DFT results

FeF3(01-12) at its fivefold site, reaction Fe* + F* + Al(CH3)3(g) → Fe(CH3)* + AlF(CH3)2(g) at a top Fe atom (originally bonded to 5 F), 1.33 nm² cell by HSE06-D3(BJ)//r2SCAN+rVV10 (remark: not checked against measurements; its electronic state is in doubt) → reaction energy of ligand uptake -0.49 eV
Si4O5N2 glass, reaction Si-N + HCl → Si-Cl + H-N of one molecule with one Si-N bond, for one 1.84 Å Si–N linkage singled out for a low-lying reaction product, its attacked Si joined to 3 O and 1 N and its outgoing N bridging 3 Si at 110° and 142° to the linkage by r2SCAN on r2SCAN+rVV10 geometries (remark: not checked against measurements; a learned potential made the glass) → encounter complex energy relative to the infinitely separated molecule and glass 1.93 eV
amorphous In-Zn oxide (In:Zn = 1:3), O atom (bonded to 2 In and 2 Zn; 2.19 Å from the defect) at an O vacancy (charge +2; the missing O was bonded to 1 In and 2 Zn; nearest metals Zn at 2.2 Å, In at 2.2 Å, Zn at 2.2 Å, Zn at 2.5 Å and Zn at 2.8 Å) by LAK on r2SCAN geometries (remark: such values missed their lab check; a learned potential made the glass) → ¹⁷O quadrupole coupling constant (C_Q) 2.12 MHz
a-GaZnO (Ga:Zn = 1:1), Ga atom (bonded to 4 O; 3.68 Å from the defect) at interstitial H (charge -1; as H on metal; nearest metals Zn at 1.7 Å, Zn at 1.7 Å, Ga at 2.6 Å, Ga at 3.0 Å and Zn at 3.4 Å) by DFT (r2SCAN) (remark: such values missed their lab check; a learned potential made the glass; the structure isn't a minimum in HSE06; usually not the lowest form at this charge) → C_Q(⁷¹Ga) -11.2 MHz, EFG asymmetry parameter η 0.32